Simulation summary

isolated In adatom on Al(110)
functional: r2SCAN+rVV10
nearest-neighbour distance to Al at the saddle point for the most facile hop: 2.77 Å
adatom z coordinate at the saddle point of the easiest hop, with the clean surface's topmost atom at z = 0: 1.84 Å
QTAIM (Bader) charge at the saddle point of the lowest-barrier hop: -0.04 e
abs(ms) of the adatom from Hirshfeld partitioning, saddle point of the lowest-barrier hop: 0.00 μ_B

adsorbate-free Cu(110), surface Cu atom (bonded to 7 Cu, and to N of the adsorbate; 0.1 Å above the adsorbate-free surface's top heavy atom; one of 2 alike) beside the adsorbed product of the step SiMe3(NMe2) → SiMe3* + NMe2*, coverage 0.93 per nm²
functional: PBEsol ΔSCF on r2SCAN+rVV10 geometries
remark: its lab check passed, but had no case like this; the product may have lower forms
Cu 2p3/2 BE (vs. EF, one-point calibration to experiment): 932.33 eV
Cu 2p3/2 binding energy shift relative to the substrate peak: -0.48 eV

a-InZnO (In:Zn = 1:1), nearest metal to an H on metal at an O vacancy holding one H (charge -1; with two electrons trapped on metals)
functional: r²SCAN
remark: such values missed their lab check, which had only other elements; a learned potential made the glass; most sites may ionize in a larger cell; some sites aren't minima in HSE06; most sites are probably less stable than at charge +1
average magnitude of C_Q = e²qQ/h for ¹¹⁵In over 5 sites where the species is In: 253 MHz
¹¹⁵In quadrupole coupling e²qQ/h (C_Q), smallest magnitude among 5 sites occupied by In: 133 MHz
highest absolute value of C_Q(¹¹⁵In) across 5 sites occupied by indium: 495 MHz
SD (1σ) of abs(C_Q) for ¹¹⁵In over 5 In sites: 143 MHz

gaseous CrO2(OH)(OiPr), name: hydroxo(isopropoxo)dioxochromium
functional: ωB97M-V//ωB97X-D3(BJ)
remark: not checked against measurements; the double hybrid and the other functionals disagree; the ion is at best metastable
adiabatic IP: 9.89 eV

ScAl7N8 (Cm), Ir incorporated on the Al sublattice, an ordered alloy, on the 2a site with 4 N neighbours at a mean 1.91 Å
functional: r²SCAN
remark: this charge state isn't settled
shortest Ir–N bond length, q = 0: 2.03 Å
displacement of Ir from the lattice site in charge state 0: 0.42 Å
shortest Ir–N bond length, q = -1: 2.11 Å
displacement of Ir from the lattice site in charge state -1: 0.41 Å

rock salt AlN with In on 8.33% of the cation sites and Gd on 8.33% of the cation sites, stress-free, one quasi-random Al40In4Gd4N48 cell
functional: GGA-PBEsol
remark: not checked against measurements
unit-cell edge length a: 4.213 Å

clean InP(111)A-(2×2) surface, reaction H2S(g) → SH* + H* (dissociative adsorption; SH goes to the In atom and H to the P atom) at two bonded surface atoms (bare In and bare P), 1.80 nm² cell
functional: transition-state theory on r2SCAN+rVV10
remark: this method missed its lab check on barriers
log10 r (r in s⁻¹ per free site), from the gas phase at 1 Torr and 400 °C: 2.7
log10 r (r in s⁻¹ per free site), from the gas phase at 1 Torr and 550 °C: 2.7
log10 r (r in s⁻¹ per free site), from the gas phase at 1 Torr and 700 °C: 2.8
log10 k_ads→TS (k in s⁻¹) at 400 °C: 9.2
log10 k_ads→TS (k in s⁻¹) at 550 °C: 9.7
log10 k_ads→TS (k in s⁻¹) at 700 °C: 10.0

amorphous InGaZnO_x (In/Ga/Zn molar ratio 4/1/1), O atom (bonded to 3 In and 1 Ga; 2.61 Å from the defect) at interstitial H (charge +1; as a hydroxyl; nearest metals Zn at 2.4 Å, Zn at 2.5 Å, In at 2.6 Å, Ga at 2.6 Å and Ga at 2.8 Å)
functional: r²SCAN
remark: such values missed their lab check; a learned potential made the glass
NQCC C_Q for ¹⁷O: -3.26 MHz
electric-field-gradient (EFG) asymmetry η: 0.08

Nb on Hf's site near the interface of amorphous HfO2 on amorphous SiO2, 0.2 Å into the amorphous HfO2 from interface 2, at a site bonded to 7 O
functional: HSE06
remark: one site in one model; the glass itself may hold the carrier; includes a wider rearrangement of the stack; not converged with the cell's size; this method missed its lab check
vertical transition level relative to the a-HfO2 valence band maximum, q = -3 → -4: 6.11 eV
lattice relaxation energy following the vertical -3 → -4 transition: 0.64 eV
vertical transition level relative to the a-HfO2 valence band maximum, q = -4 → -3: 4.41 eV
lattice relaxation energy following the vertical -4 → -3 transition: 1.07 eV
configuration-coordinate difference ΔQ between the -3 and -4 charge states: 2.9 amu^½ Å

SiH3CH3* → SiH2CH3* + H* step on Si-terminated t-WSi2(112) at a CH3 precoverage of 4.8 nm⁻², 1.24 nm² cell
functional: harmonic transition-state theory on RPBE//rev-vdW-DF2
remark: the surface itself rearranges; the layer rearranges into a higher form than its reference, and a lower one may exist; the barrier may be too low, as DFT didn't follow the whole path; DFT didn't follow the whole path; the reactant is unbound in this method, so this means little
log10 k_fwd (s⁻¹) at 200 °C: -6.8
log10 k_fwd (s⁻¹) at 300 °C: -3.6
log10 k_fwd (s⁻¹) at 400 °C: -1.4

a-InGaO (In:Ga = 3:1), O atom (of a hydroxyl; neighbours In at 2.16 Å (which has 5 O), In at 2.36 Å (7 O), In at 2.47 Å (6 O); H at 0.979 Å; 0.98 Å from the defect) at interstitial H (charge +1; as a hydroxyl; nearest metals In at 2.7 Å, In at 2.7 Å, In at 2.8 Å, In at 2.9 Å and In at 3.0 Å)
functional: r²SCAN
remark: not checked against measurements; a learned potential made the glass; includes a lasting rearrangement of the glass; without the cell's charged background, about 0.2 eV higher per unit of positive charge; with the core hole its sign may differ
initial-state O 1s core-level binding energy shift relative to the O average in the defect-free film: 0.75 eV
change in the atom's initial-state O 1s binding energy on introducing the defect: 0.88 eV

polar orthorhombic (Pca21) Hf0.5Zr0.5O2 with Al on 6.25% of the cation sites and H on 3.12% of the anion sites, stress-free, one quasi-random Hf15Zr15Al2O62H2 cell, uniform polarization reversal through the tetragonal structure
functional: r2SCAN+rVV10
mean anion travel with respect to the cation sublattice: 0.494 Å
average dynamical charge per anion along the switching path: -1.92 e

a-InZnO (In:Zn = 2:1), O atom (bonded to 4 In; 3.63 Å from the defect) at an O vacancy with one H 3.8 Å away (charge -1; as H on metal; the missing O was bonded to 3 In and 1 Zn; the metals nearest to the vacant site are Zn at 1.8 Å, In at 1.8 Å, In at 2.2 Å, Zn at 2.9 Å and In at 3.2 Å)
functional: r²SCAN
remark: such values missed their lab check; a learned potential made the glass; it may ionize in a larger cell; metals trap two of the electrons, and in HSE06 such forms are almost never as stable as charge +1
NQCC C_Q for ¹⁷O: -1.35 MHz
electric-field-gradient (EFG) asymmetry η: 0.83

N on O's site near the interface of SiO2 on the polar faces of GaN, 2.3 Å into the amorphous SiO2 from interface 1, the Ga face, (0001), of GaN against SiO2, at a site bonded to 2 Si
functional: HSE06
remark: one site in one model; shallow levels aren't counted
equilibrium charge state with EF = E_VBM of GaN: 1 e
charge state with the lowest formation energy for EF at the CBM of GaN: -1 e

Ni-doped Σ7 (321)[-111] symmetric tilt grain boundary of bcc Mo, 1.08 solute atoms per nm²
functional: r²SCAN
remark: this method missed its lab check
most negative segregation energy among the sites, from the most stable site in bulk Mo (negative = attractive): -1.35 eV

a regular Si-O bond near the interface of SiO2 on the polar faces of 4H-SiC (model 3), 0.2 Å into the amorphous SiO2 from interface 1, the Si face, (0001), of 4H-SiC against SiO2, total charge 0, reaction: Si-O + H2 → Si-H + H-O
functional: r²SCAN
remark: one path at one site in one model; not checked against measurements
IS energy referenced to the separated reactants, neutral site and gas-phase H2: 0.05 eV
ETS relative to neutral site + H2(g): 2.12 eV
EFS − E(site⁰) − E(H2, gas): 0.26 eV

gaseous TeCl(NHtBu)⁻, doublet, anion of: (tert-butylamido)chlorotellurium
functional: ωB97X-D3(BJ)
Hirshfeld charge of the tellurium atom: -0.07 e
Hirshfeld charge of the chlorine atom: -0.63 e
Hirshfeld partial charge on the NHC(CH3)3 group: -0.30 e
Hirshfeld ρs(Te): 0.71
Hirshfeld ρs(Cl): 0.08
Hirshfeld spin population on the tert-butylamido ligand: 0.21

a-GaZnO (Ga:Zn = 1:1), O atom (bonded to 2 Ga and 1 Zn; 3.11 Å from the defect) at an O vacancy (charge +2; the missing O was bonded to 2 Ga and 2 Zn; nearest metals Ga at 2.2 Å, Zn at 2.4 Å, Zn at 2.5 Å, Ga at 2.6 Å and Ga at 3.2 Å)
functional: r²SCAN
remark: not checked against measurements; a learned potential made the glass; without the cell's charged background, about 0.2 eV higher per unit of positive charge; with the core hole its sign may differ
initial-state O 1s core-level binding energy shift relative to the O average in the defect-free film: 0.40 eV
change in the atom's initial-state O 1s binding energy on introducing the defect: 0.38 eV

hydroxyl-terminated hexagonal La2O3(0001) with a surface OH density of 10.0 nm⁻², reaction O-Ta(NtBu)(NEt2)2* + H2O → O-Ta(NtBu)(NEt2)(OH)* + HNEt2 (co-reactant's ligand exchange; following O-H* + Ta(NtBu)(NEt2)3 → O-Ta(NtBu)(NEt2)2* + HNEt2; the grafted Ta is bonded to one O and one OH of the surface), 1.20 nm² cell
functional: HSE06-D3(BJ)//r2SCAN+rVV10
remark: not checked against measurements
energy of adsorption before reaction, with negative values for bound states: -0.83 eV
E(separated products) − E(separated reactants): -0.26 eV
energy change from the separated reactants to the separated products, at the energetically preferred site found: -0.47 eV
reaction energy excluding product desorption (separated reactants to adsorbed products): -0.77 eV
E_des of the gaseous product: 0.51 eV

a single Ni adatom at a close-packed step of fcc Co(100)
functional: RPBE
remark: the same calculation in r2SCAN+rVV10 missed its lab check on metal adatoms
adatom adsorption energy at the lower step edge, referenced to the isolated atom (negative if bound): -3.970 eV

MgO (Fm-3m), interstitial O, net spin 0 μB at charge 0 and 1 μB at charge -1
functional: DD-r2SCAN
remark: a lower electronic state was found; one charge is never the lowest (negative U); such values missed their lab check
vertical optical ionization energy, electron to the conduction band, initial charge state -1: 5.81 eV
vertical emission energy for radiative hole capture at charge state -1: 2.81 eV

O interstitial in amorphous Ga-Zn-O (Ga:Zn = 2:1), at a site where it rests at charge 0 as a peroxide ion, with O bonded to Ga at 1.96 Å, Zn at 2.02 Å, and O bonded to Zn at 1.98 Å, Ga at 1.98 Å, Fermi level at the conduction band minimum, against ½O2
functional: DD-PBE0
remark: a learned potential made the glass; not checked against measurements, and a related check on crystals missed; one site in one model; includes a lasting rearrangement of the glass
defect formation energy E^f[X^q] for q = -2: -3.30 eV

Si vacancy near the SiO2/Si0.5Ge0.5(001) interface (Si0.5Ge0.5 strained to Si), 7.9 Å into the Si0.5Ge0.5 from interface 1, at a site bonded to 2 Ge + 2 Si
functional: TASK
remark: one site in one model; one charge is only metastable; the defect moves or rebonds away from this site; the same calculation in HSE06 missed its lab check
trap energy ET − EV for the -2/-3 transition, with respect to the Si0.5Ge0.5 valence band: 0.97 eV

amorphous InGaZnO_x (In/Ga/Zn molar ratio 1/2/1), O atom (bonded to 3 Ga; 3.23 Å from the defect) at interstitial H (charge -1; as a hydroxyl; nearest metals Ga at 2.5 Å, In at 2.7 Å, In at 3.0 Å, Ga at 3.1 Å and Zn at 3.1 Å)
functional: LAK on r2SCAN geometries
remark: such values missed their lab check; a learned potential made the glass; it may ionize in a larger cell; metals trap two of the electrons, and in HSE06 such forms are almost never as stable as charge +1
NQCC C_Q for ¹⁷O: 4.42 MHz